{"formula": "Co₂GaAl", "sg": "Fm3̄m", "xc": "r2SCAN", "highest magnetic moment on any atom [μ_B]": 0.70, "spontaneous magnetization [T]": 0.00, "magnitude of the spin polarization at the Fermi level [%]": 0.00, "magnetic energy difference ΔE = E_other − E_FM (lowest-energy other order) [meV per magnetic atom]": -33}